| compound | case | theory | remark | result |
|---|---|---|---|---|
| Ni substituting for Si at the Σ5 (310)[001] symmetric tilt grain boundary in fluorite CoSi2 | one solute atom per 0.89 nm² | RPBE | not checked against measurements; the host has moments that may be an artifact; the fracture surfaces are metastable | Rice-Wang change in the work of separation per solute atom (negative if embrittling) (solute at its most stable site on either fracture surface) -0.39 eV |
| P at the coincidence interface of Ir(111) with TiN(001) | one solute atom per 1.02 nm², matched at 16:11 surface cells, rotated by 4.3°, TiN strained by 3.6% and 0.3% | RPBE | the same calculation in r2SCAN missed its lab check; an idealized interface, with no sites tried inside the TiN | Rice-Wang change in the work of separation per solute atom (negative if embrittling) (solute on the TiN fracture surface) 0.11 eV |
| Cu-site Zn at the symmetric tilt grain boundary with (112) boundary plane and [1-10] tilt axis in θ-CuAl2 | areal solute density 1/0.83 nm⁻² | RPBE | not checked against measurements; the fracture surfaces are metastable | Rice-Wang change in the work of separation per solute atom (negative if embrittling) (solute left where the cleavage finds it) -0.22 eV |
| In solute at the Σ9(114)[1-10] STGB in fcc Cu | areal solute density 1/1.08 nm⁻² | DFT-PBEsol | only its sign in r2SCAN was checked against measurements | Rice-Wang change in the work of separation per solute atom (negative if embrittling) (solute left where the cleavage finds it) -0.52 eV |
| Ge at the Ru(0001)/β-Si3N4(0001) coincidence interface | A = 1.58 nm² per solute, coincidence lattice of 25:3 surface meshes, azimuthal rotation 30°, Si3N4 strained by 2.6% and 2.6% | DFT (r2SCAN) | this method missed its lab check; an idealized interface, with no sites tried inside the Si3N4; the fracture surfaces are metastable | Rice-Wang change in the work of separation per solute atom (negative if embrittling) (solute on the Ru fracture surface) -0.53 eV; change in the work of separation per area (solute on the Ru fracture surface) -0.05 J/m² |